First-principles data

| compound | symmetry | theory | remark | formation enthalpy [eV per atom] | experimental value |
|---|---|---|---|---|---|
| PbHgTe<sub>2</sub> | P3m1 | vdW-DF-cx | - | -0.04 | - |
| Li<sub>4</sub>GeS<sub>3</sub>O | Cmc2<sub>1</sub> | PBE | - | -1.23 | - |
| GaBNAs | R3m | r²SCAN | doubtful: it includes the strain energy of another functional's geometry | -0.37 | - |
| CoNi<sub>3</sub>Si<sub>8</sub> | Cmmm | PBE | - | -0.40 | - |
| tetradymite-type Bi2SeTe2 | R-3m | MACE-MPA-0 (machine-learned potential) | doubtful: it includes the strain energy of another functional's geometry | -0.33 | formation enthalpy = -112 kJ/mol, or -0.232 eV/atom |
| Pb3C2Ge | P3m1 | PBEsol | - | 1.15 | - |
| TlGaZr2O6 | Amm2 | PBE | doubtful: it includes the strain energy of another functional's geometry | -2.33 | - |
| boron thiophosphate | I222 | PBE+D3(BJ) | - | -0.38 | - |
| VMoC | P3m1 | PBE | - | -0.37 | - |
| SnReS<sub>2</sub>Se<sub>2</sub> | P3m1 | r²SCAN+rVV10 | doubtful: it includes the strain energy of another functional's geometry | -0.18 | - |
| PbSnSSe | R3m | SevenNet-l3i5 (machine-learned potential) | - | -0.48 | - |
| Sb2SSeI2 | Pmn21 | SevenNet-0+D3(BJ) (machine-learned potential) | - | -0.53 | - |
| CdAl<sub>4</sub>As<sub>4</sub>S | R3m | PET-OMat-S (machine-learned potential) | - | -0.53 | - |
| Sr<sub>3</sub>BiCoO<sub>6</sub> | R-3c | PBE+U | - | -2.39 | - |
| NbSnS<sub>2</sub>Se<sub>2</sub> | P3m1 | rev-vdW-DF2 | - | -0.57 | - |
| FeNi<sub>2</sub> | Cmcm | LAK | doubtful: it includes the strain energy of another functional's geometry | -0.09 | - |